{"formula": "β-Ga2O3", "sg": "C2/m", "case": "interstitial Al, charge +3", "xc": "PBEsol", "5th to 6th shortest Al–O interatomic distance [Å]": 2.15, "Al–O stretching force constant for the 5th to 6th nearest O atoms [eV/Å²]": -1.6, "shortest Al–Ga interatomic distance [Å]": 2.51, "k_stretch(Al–Ga) for the nearest Ga [eV/Å²]": 7.6}